Computed values

compound, space group, theory, ε2 at 3 eV excluding the intraband (Drude) term, ε2 at 5 eV excluding the intraband (Drude) term
MgPdZn, Imma, r²SCAN, 7.7, 4.6